According to r2SCAN+rVV10, LiNbO3-type zinc tin trioxide (space group R3c) has a density of 6.91 g/cm3, a formation energy with respect to competing phases of 23 meV per atom and a cohesive energy of 4.55 eV atom⁻¹.
At the DFT (r2SCAN) level, PtHfGe (space group Pnma) shows a cell volume per atom of 16.8 Å³ per atom.
At the r2SCAN+D4 level, TeSe2 (space group C2/m) shows a cell volume per atom of 28.6 Å³ per atom.
According to DFT (PBE), CoFe3O6 (space group R3) has a formation enthalpy of -1.18 eV atom⁻¹.